compound  symmetry  case  theory  result
AlB2-type CaGa2  P6/mmm  face: (0 0 1)  a learned potential, on slabs that it relaxed and DFT didn't  area-weighted surface energy of the Wulff shape (MLIP-relaxed slabs, no DFT relaxation) 0.81 J/m^2; area fraction of the dominant facet family in the Wulff shape (MLIP-relaxed slabs, no DFT relaxation) 96 %; equilibrium morphology flatness from MLFF-optimised slabs without DFT re-optimisation 1.11; elongation of the equilibrium crystal shape from slabs relaxed with a machine-learned potential rather than DFT 1; equilibrium morphology sphericity (slabs optimised by ML potential, not by DFT) 0.90; A({001})/A_total in the Wulff construction (slabs relaxed by MLIP only, not DFT) 2.7 %
copper metavanadate  P-1  -  a learned potential, on slabs that it relaxed and DFT didn't  area-weighted surface energy of the Wulff shape (MLIP-relaxed slabs, no DFT relaxation) 0.74 J/m^2; area fraction of the dominant facet family in the Wulff shape (MLIP-relaxed slabs, no DFT relaxation) 24 %; equilibrium morphology flatness from MLFF-optimised slabs without DFT re-optimisation 1.31; elongation of the equilibrium crystal shape from slabs relaxed with a machine-learned potential rather than DFT 1.1; equilibrium morphology sphericity (slabs optimised by ML potential, not by DFT) 0.90
AlC2Zr3 MAX phase  -  face: (0 0 1)  a learned potential, on slabs that it relaxed and DFT didn't  area-weighted surface energy of the Wulff shape (MLIP-relaxed slabs, no DFT relaxation) 2.32 J/m^2; area fraction of the dominant facet family in the Wulff shape (MLIP-relaxed slabs, no DFT relaxation) 45 %; equilibrium morphology flatness from MLFF-optimised slabs without DFT re-optimisation 1; elongation of the equilibrium crystal shape from slabs relaxed with a machine-learned potential rather than DFT 1.01; equilibrium morphology sphericity (slabs optimised by ML potential, not by DFT) 0.93; A({001})/A_total in the Wulff construction (slabs relaxed by MLIP only, not DFT) 20.4 %
Nb2O8ZnZr  P2  -  a learned potential, on slabs that it relaxed and DFT didn't  area-weighted surface energy of the Wulff shape (MLIP-relaxed slabs, no DFT relaxation) 1.37 J/m^2; area fraction of the dominant facet family in the Wulff shape (MLIP-relaxed slabs, no DFT relaxation) 29 %; equilibrium morphology flatness from MLFF-optimised slabs without DFT re-optimisation 1.07; elongation of the equilibrium crystal shape from slabs relaxed with a machine-learned potential rather than DFT 1.07; equilibrium morphology sphericity (slabs optimised by ML potential, not by DFT) 0.934